First-principles data

Within r²SCAN, Fe7Cu6Si3 (P4/mmm) is found to have an enthalpy of formation of -0.11 eV atom⁻¹.
Within r²SCAN, KScSe2 (R-3m) is found to have an enthalpy of formation of -1.88 eV atom⁻¹.
Within r²SCAN, Al2BeGeO6 (Pna21) is found to have an enthalpy of formation of -2.81 eV atom⁻¹.
AlCrSe4Zn (Imma) was studied in r²SCAN, where its enthalpy of formation equals -0.91 eV atom⁻¹.
MoNiPt (Pmmn) was studied in r²SCAN, where its enthalpy of formation equals -0.20 eV atom⁻¹.
Ge7Ir8SiSr3 (P4mm) was studied in r²SCAN, where its enthalpy of formation equals -0.60 eV atom⁻¹.
GaNaO6Si2 clinopyroxene was studied in r²SCAN, where its enthalpy of formation equals -2.69 eV atom⁻¹.
Within r2SCAN+U, Li2MnW3O12 (P2/c) is found to have an enthalpy of formation of -2.18 eV atom⁻¹.
Co4NSc10Zr2 (P-1) (no spin) was studied in r²SCAN, where its enthalpy of formation equals -0.36 eV atom⁻¹.
NaNi2O6Sc (Cc) was studied in r2SCAN+U+rVV10, where its enthalpy of formation equals -1.66 eV atom⁻¹.
Within r²SCAN, fluorite-type F2Mn is found to have an enthalpy of formation of -2.86 eV atom⁻¹. As measured, F2Mn (P42/mnm) has a formation enthalpy of -189 kcal/mol (single crystal, 298 K).
Within r²SCAN, Ge23Hg4 (Pm-3n) is found to have an enthalpy of formation of 0.04 eV atom⁻¹.